Simulation summary

[PBEsol] ordered In0.5Ga0.5N (R-3m), -0.8% equibiaxial strain in (10-10) (remark: doubtful): ε(0) = 49.9
[PBEsol] Cs2SrCl4 (I4/mmm): ε_∞ (isotropic average) = 2.532, polarization-averaged long-wavelength refractive index = 1.591, refractive index difference n_e − n_o = 0.017
[r2SCAN] AlAsO4 (aluminium arsenate) (Cmmm) (remark: without LO-TO splitting): maximum zone-center phonon frequency (no LO-TO splitting) = 863 1/cm
[HISS] Li3Tl (Fm-3m), -0.5% biaxial strain in the (111) plane: wavenumber of the lowest-lying optical phonon at the Brillouin zone centre (negative if imaginary) = 185.2 1/cm